Formula & Symmetry & Functional & Atomic volume [Å3/atom] \\
\hline
orthorhombic TcPd$_{2}$ & Immm, orthorhombic & r²SCAN & 15 \\
Tb5Se4 & R-3m & r²SCAN & 25 \\